Calculated properties

Formula & Symmetry & Functional & Remark & Volume [Å³ per atom] \\
\hline
Sc$_3$ZnAl$_3$Ge$_2$ & P$\bar{6}$2m, #189 & MACE-MPA-0 (machine-learned potential) & - & 18 \\
CoCuPt$_2$NiAl$_5$ & Amm2, #38 & SevenNet-0 (machine-learned potential) & doubtful: it relaxed to a cell whose proportions differ from the given one's by over 8% & 14 \\
NbVRh$_2$In & I4mm, #107 & r2SCAN meta-GGA & - & 16 \\
Cu$_8$In & I4/mmm, #139 & SOGGA & - & 12 \\